Simulation summary

With r2SCAN meta-GGA, we obtain for Mg2In3 in R-3m a bulk modulus of 46 GPa.

Calculations on TlSe-type InGaTe2 in I4/mcm with r2SCAN+rVV10 yield a bulk modulus of 25 GPa.

With r2SCAN meta-GGA, we obtain for CoNi4Ru in C2/m a bulk modulus of 223 GPa.

With r2SCAN meta-GGA, we obtain for RbNa3Li12Si4O16 in I4/m a bulk modulus of 78 GPa.

With r2SCAN+rVV10, we obtain for SrLa4Se5 in C2/m a bulk modulus of 69 GPa.

Calculations on Cu4CdZnSn2S8 in P-42m with r2SCAN meta-GGA yield a bulk modulus of 74 GPa.

With r2SCAN meta-GGA, we obtain for Sr3PdIn3Ge2 in P-62m a bulk modulus of 51 GPa.

With r2SCAN meta-GGA, we obtain for Pd2CuGa in I4/mmm a bulk modulus of 175 GPa.

With r2SCAN meta-GGA, we obtain for Mg4Pd5In in P4/mmm a bulk modulus of 108 GPa.

Calculations on CsHf2(AsO4)3 in R-3c with r2SCAN meta-GGA yield a bulk modulus of 94 GPa.

Calculations on LaCoRuGe2 in I-4m2 with r2SCAN meta-GGA yield a bulk modulus of 120 GPa.

Calculations on Ba6PdCu in P-31c with r2SCAN meta-GGA yield a bulk modulus of 12 GPa.